Simulation summary

Calculations on a neutral As interstitial in In5Al2PAs6 (Imm2) (28-atom cell, from the pure elements) with PBEsol (remark: doubtful) yield a defect formation energy of 2.59 eV.

Calculations on a V_Ga (q = 0) center (site 1 of 3) in monoclinic Sc2In3Ga3N8 (Cm, monoclinic) (32-atom cell, chemical potentials of the pure elements) with optB88-vdW (remark: doubtful: it includes the strain energy of another functional's geometry) yield a defect formation energy of 6.70 eV.

Calculations on a neutral In-on-Sc antisite (site 1 of 2) in Sc4InGeC2 (P-6m2) (32-atom cell, from the pure elements) with HSE06 (remark: doubtful: it includes the strain energy of another functional's geometry) yield a defect formation energy of 2.69 eV.

Calculations on a Si_i (q = 0) center in monoclinic Zn2Si3O8 (C2/m, monoclinic) (26-atom cell, chemical potentials of the pure elements) with PBEsol yield a defect formation energy of 3.39 eV.

Calculations on a N_i (q = 0) center in tetragonal Ta3W (P4/mmm, tetragonal) (tungsten-rich, 32 atoms/cell) with MACE-MPA-0 (machine-learned potential) yield a defect formation energy of -1.93 eV.

With LDA, we obtain for a V_Se (q = 0) center (site 4 of 4) in monoclinic SnGe4SSe4 (Cm, monoclinic) (30-atom cell, chemical potentials of the pure elements) (remark: doubtful: it includes the strain energy of another functional's geometry) a defect formation energy of 2.49 eV.

Calculations on a Te_W (q = 0) center (12-fold site) in a sheet of WSTe (36-atom cell, chemical potentials of the pure elements) with MACE-MPA-0 (machine-learned potential) yield a defect formation energy of 3.43 eV.

Calculations on a neutral Al vacancy (site 1 of 3) in CoPtNi3Al3 (Pm) (24-atom cell, from the pure elements) with MS0 (remark: doubtful: it includes the strain energy of another functional's geometry) yield a defect formation energy of 3.05 eV.

With r²SCAN+SOC, we obtain for a V_Mo (q = 0) center in cubic TiTaWMo (F-43m, cubic) (32-atom cell, chemical potentials of the pure elements) a defect formation energy of 2.87 eV.

With SevenNet-0 (machine-learned potential), we obtain for a Ni_B (q = 0) center (3-fold site) in tetragonal CeNiB4 (I4/mmm, tetragonal) (24-atom cell, chemical potentials of the pure elements) a defect formation energy of 1.44 eV.

Calculations on a V_N (q = 0) center (site 3 of 3) in tetragonal Hf3CN2 (P4/mmm, tetragonal) (48-atom cell, chemical potentials of the pure elements) with optB88-vdW (remark: doubtful: it includes the strain energy of another functional's geometry) yield a defect formation energy of 4.30 eV.

With optB88-vdW, we obtain for a neutral Ti-on-I antisite in TiBr2I (Ama2) (32-atom cell, from the pure elements) (remark: doubtful: it includes the strain energy of another functional's geometry) a defect formation energy of 3.12 eV.

With r²SCAN, we obtain for a Ti_i (q = 0) center in monoclinic NaZr2TiF11 (C2/m, monoclinic) (30-atom cell, chemical potentials of the pure elements) (remark: doubtful) a defect formation energy of 2.86 eV.

Calculations on a V_Si (q = 0) center in tetragonal Sc2SiO5 (I41/amd, tetragonal) (32-atom cell, chemical potentials of the pure elements) with r²SCAN yield a defect formation energy of 16.04 eV.

Calculations on a V_O (q = 0) center (next to 2 Ir and 1 Ti) in orthorhombic TiIrO4 (Pmn21, orthorhombic) (48-atom cell, chemical potentials of the pure elements) with r²SCAN yield a defect formation energy of 3.58 eV.

With PBEsol, we obtain for a V_Ni (q = 0) center in rhombohedral NiCdF6 (R-3, rhombohedral) (32-atom cell, chemical potentials of the pure elements) a defect formation energy of 10.02 eV.

Calculations on a H_i (q = 0) center in tetragonal IrCo4 (I4/mmm, tetragonal) (cobalt-rich, 25 atoms/cell) with MACE-MPA-0 (machine-learned potential) yield a defect formation energy of 0.08 eV.

Calculations on a V_P (q = 0) center (site 4 of 4) in trigonal GaAl5P4As2 (P3m1, trigonal) (36-atom cell, chemical potentials of the pure elements) with r²SCAN yield a defect formation energy of 4.65 eV.

Calculations on an Y_i (q = 0) center in tetragonal YZnGa2 (P4/mmm, tetragonal) (32-atom cell, chemical potentials of the pure elements) with r²SCAN+rVV10 yield a defect formation energy of -0.79 eV.

Calculations on a neutral Pt interstitial in Hf2PtAl2 (P4/mbm) (40-atom cell, from the pure elements) with LAK (remark: doubtful: it includes the strain energy of another functional's geometry) yield a defect formation energy of -0.86 eV.

With HSE06, we obtain for a H_i (q = 0) center in tetragonal Ca2Ni4AlSi3 (P-4m2, tetragonal) (30-atom cell, chemical potentials of the pure elements) (remark: doubtful: it includes the strain energy of another functional's geometry) a defect formation energy of -0.20 eV.

Calculations on an In_i (q = 0) center in monoclinic In2Sb2SeTe5 (Cm, monoclinic) (30-atom cell, chemical potentials of the pure elements) with SOGGA (remark: doubtful: it includes the strain energy of another functional's geometry) yield a defect formation energy of 0.13 eV.

Calculations on a neutral Th vacancy in Na2ThAs2 (P-3m1) (45-atom cell, from the pure elements) with PBEsol (remark: doubtful: the cell isn't fully relaxed) yield a defect formation energy of 7.39 eV.

With vdW-DF2, we obtain for a neutral Sn vacancy in MgSnC2O6 (R-3) (40-atom cell, from the pure elements) (remark: doubtful: it includes the strain energy of another functional's geometry) a defect formation energy of 4.22 eV.

With r²SCAN+SOC, we obtain for a V_La (q = 0) center (next to 3 Sb and 3 Te) in triclinic La6BiSb3Te2 (P-1, triclinic) (36-atom cell, chemical potentials of the pure elements) (remark: doubtful: it includes the strain energy of another functional's geometry) a defect formation energy of 3.04 eV.

Calculations on a Se_Ga (q = 0) center in a sheet of GaSe (gallium-rich, 36 atoms/cell) with PET-OMat-S (machine-learned potential) yield a defect formation energy of 3.92 eV.

With PBEsol, we obtain for a Sn_Cu (q = 0) center in tetragonal Ni6AuCu2Sn3 (I4/mmm, tetragonal) (24-atom cell, chemical potentials of the pure elements) a defect formation energy of 0.71 eV.

With HSE06, we obtain for a V_Al (q = 0) center (next to 1 P and 3 Sb) in monoclinic GaAl4PSb4 (Cm, monoclinic) (30-atom cell, chemical potentials of the pure elements) (remark: doubtful: it includes the strain energy of another functional's geometry) a defect formation energy of 3.83 eV.

With r²SCAN+rVV10, we obtain for a neutral Ir vacancy in NbIrNi4 (F-43m) (24-atom cell, from the pure elements) a defect formation energy of 2.90 eV.

Calculations on a H_i (q = 0) center in cubic TiPtCuAl (F-43m, cubic) (32-atom cell, chemical potentials of the pure elements) with rev-vdW-DF2 (remark: doubtful: it includes the strain energy of another functional's geometry) yield a defect formation energy of 0.72 eV.

Calculations on a V_O (q = 0) center (2-fold site) in NaInGe2O6 pyroxene (40-atom cell, chemical potentials of the pure elements) with r²SCAN yield a defect formation energy of 3.83 eV.

With PBEsol, we obtain for a F_i (q = 0) center in rhombohedral UCaO4 (24-atom cell, chemical potentials of the pure elements) a defect formation energy of 0.28 eV.